Ti-Co-Ni compound Ti$_5$Co$_6$Ni (Immm, no. 71), at p = 3 GPa by DFT-r2SCAN → electronic density of states near the Fermi level (within about 0.4 eV) 0.726 states/eV per atom